formula & system & theory & remark & E$_{el}$(S = 1) − E$_{el}$(S = 2) [eV] \\
\hline
gaseous CoClBr2 & name: dibromochlorocobalt & PBE0-D3(BJ)//ωB97X-D3(BJ) & the triplet is spin-contaminated, so the true gap may differ much & 0.50 \\
gaseous MoCp(CO)⁻ & quintet, anion of: carbonyl(cyclopentadienyl)molybdenum & r2SCAN-D4//ωB97X-D3(BJ) & a ground state's spin is unsure & 0.03 \\
gaseous FeOF⁺ & quintet, cation of: fluorooxoiron & B2GP-PLYP-D3(BJ)//ωB97X-D3(BJ) & the triplet is spin-contaminated, so the true gap may differ much; a ground state's spin is unsure; spin-contaminated; an electronic state is unsure & -0.04 \\
gaseous WH2Cl⁻ & quintet, anion of: chlorodihydridotungsten & PBE0-D3(BJ)//ωB97X-D3(BJ) & - & 0.66 \\
gaseous CoF(NH2)⁺ & quintet, cation of: amidofluorocobalt & B2GP-PLYP-D3(BJ)//ωB97X-D3(BJ) & the triplet is spin-contaminated, so the true gap may differ much; a ground state's spin is unsure & -0.04 \\
gaseous ReO⁻ & quintet, anion of: rhenium monoxide & PBE0-D3(BJ)//ωB97X-D3(BJ) & the triplet is spin-contaminated, so the true gap may differ much & 0.45 \\
gaseous Mo(iPrCp)H2⁻ & quintet, anion of: dihydrido(isopropylcyclopentadienyl)molybdenum & B2GP-PLYP-D3(BJ)//ωB97X-D3(BJ) & a ground state's spin is unsure & 0.00 \\
gaseous W(NH2)2 & name: diamidotungsten & PBE0-D3(BJ)//ωB97X-D3(BJ) & a ground state's spin is unsure & 0.32 \\
gaseous Cr(acac)3⁻ & quintet, anion of: tris(acetylacetonato)chromium & r2SCAN-D4//ωB97X-D3(BJ) & the triplet is spin-contaminated, so the true gap may differ much; a ground state's spin is unsure & -0.63 \\
gaseous Mo(dmae)2 & name: bis(2-dimethylaminoethoxo)molybdenum & r2SCAN-D4//ωB97X-D3(BJ) & a ground state's spin is unsure & 0.24 \\
gaseous MoHF2⁻ & quintet, anion of: difluorohydridomolybdenum & r2SCAN-D4//ωB97X-D3(BJ) & - & 0.48 \\
gaseous Re(OH)2⁻ & quintet, anion of: dihydroxorhenium & ωB97M-V//ωB97X-D3(BJ) & - & 0.46 \\